Simulation summary

Task: estimate the HSE06 ΔSCF on r²SCAN+rVV10 geometries result for an S atom (in C2H5S; bonded to C, and to Zn of the surface; accepting 2 H bonds from O) of reacted EtSH (split into C2H5S (on Zn) and H2O (with OH from the slab, with no bond to the surface)) on hydroxylated wurtzite ZnO(10-10), with 3.0 terminal OH, 3.0 bridging OH and 3.0 H2O per nm² (coverage 0.75 per nm²) (remark: not checked against measurements; other products may be lower).
Answer: S 2p3/2 BE shift from S bonded to H and C in ethyl mercaptan vapor -2.96 eV